DFT results

hexagonal DyLuIr6B4 (No. 191), m/n superlattice, m = 1, n = 1
functional: PET-OMat-S (machine-learned potential)
bulk modulus: 251 GPa

monoclinic Sn2S2SeTe (No. 6)
functional: SevenNet-l3i5 (machine-learned potential)
remark: doubtful: it relaxed to a cell whose proportions differ from the given one's by over 8%
bulk modulus: 17 GPa

orthorhombic Fe2CoNiB4 (No. 25), m/n superlattice, m = 1, n = 1
functional: PET-OMat-S (machine-learned potential)
bulk modulus: 270 GPa

orthorhombic NbReP2 (No. 25)
functional: PET-OMAD-S (machine-learned potential)
bulk modulus: 213 GPa